Calculated properties

compound & symmetry & system & method & remark & result \\
\hline
ScHfP$_{2}$ (110) & I4$_{1}$/amd, #141 & 5.5 Å film & HISS & - & mean density of states in a window of roughly ±0.2 eV centred on E$_{F}$ 0.297 states/eV per atom \\
Be$_{2}$Zr (10$\bar{1}$1) & P6/mmm, #191 & 9.2 Å film & DFT-r2SCAN & - & mean density of states in a window of roughly ±0.2 eV centred on E$_{F}$ 0.533 states/eV per atom \\
Rh3Ni & Pmmm & (110) surface, 10.8 Å film & HSEsol & - & mean density of states in a window of roughly ±0.2 eV centred on E$_{F}$ 1.046 states/eV per atom \\
LiCaSn (11$\bar{2}$0) & P$\bar{6}$m2, #187 & 4.9 Å film & mBEEF & - & mean density of states in a window of roughly ±0.2 eV centred on E$_{F}$ 0.445 states/eV per atom \\
Co$_{3}$Si (101) & I4/mcm, #140 & 8.0 Å film & DFT-r2SCAN & - & mean density of states in a window of roughly ±0.2 eV centred on E$_{F}$ 0.667 states/eV per atom; spin polarisation near the Fermi level -36.56 %; largest atomic spin magnetic moment 2.087 μB \\
NiB$_{4}$ (11$\bar{2}$0) & R$\bar{3}$m, #166 & 10.1 Å film & DFT-HSE06 & - & mean density of states in a window of roughly ±0.2 eV centred on E$_{F}$ 0.154 states/eV per atom \\
Pd$_{3}$AuSb$_{8}$ (0001) & R$\bar{3}$, #148 & 11.3 Å film & mBEEF & - & mean density of states in a window of roughly ±0.2 eV centred on E$_{F}$ 0.449 states/eV per atom \\
Pt$_{5}$Ge (110) & C2/m, #12 & 13.4 Å film & HSEsol & - & mean density of states in a window of roughly ±0.2 eV centred on E$_{F}$ 0.528 states/eV per atom \\
Rh$_{2}$PtIn (100) & I4/mmm, #139 & 8.0 Å film & DFT-PBEsol & - & mean density of states in a window of roughly ±0.2 eV centred on E$_{F}$ 1.267 states/eV per atom \\
WNb3CN3 & P3m1, no. 156 & - & DFT-r2SCAN & - & mean density of states in a window of roughly ±0.2 eV centred on E$_{F}$ 0.167 states/eV per atom \\
Au$_{3}$CuIn (001) & P2$_{1}$/c, #14 & 16.6 Å film & BEEF-vdW & doubtful & mean density of states in a window of roughly ±0.2 eV centred on E$_{F}$ 0.287 states/eV per atom \\
V5Mo2 & C2/m & - & DFT-HSE06 & - & mean density of states in a window of roughly ±0.2 eV centred on E$_{F}$ 0.845 states/eV per atom \\
ordered Ba$_{0.5}$Sr$_{1.5}$Zn (110) & C2/m, #12 & 4.3 Å film & DFT-PBEsol & - & mean density of states in a window of roughly ±0.2 eV centred on E$_{F}$ 1.281 states/eV per atom \\
tantalum hemicarbide & P$\bar{3}$1m, #162 & - & DFT-HSE06 & - & mean density of states in a window of roughly ±0.2 eV centred on E$_{F}$ 0.278 states/eV per atom \\
MgPtIn4 & I4/mcm & (100) surface, 10.3 Å film & DFT-r2SCAN & doubtful & mean density of states in a window of roughly ±0.2 eV centred on E$_{F}$ 0.540 states/eV per atom \\
YAuCuIn & - & (110) thin film, about 10 Å thick, with Pt for the outermost Au & DFT-r2SCAN & doubtful & mean density of states in a window of roughly ±0.2 eV centred on E$_{F}$ 0.555 states/eV per atom \\